According to DFT-PBE, Pb2Zn2STe3 [Pm, #6] has a calculated smallest direct gap of 0.572 eV.
At the DFT-PBEsol level, AlBAs2 [R3m, #160] shows a calculated smallest direct gap of 0.552 eV.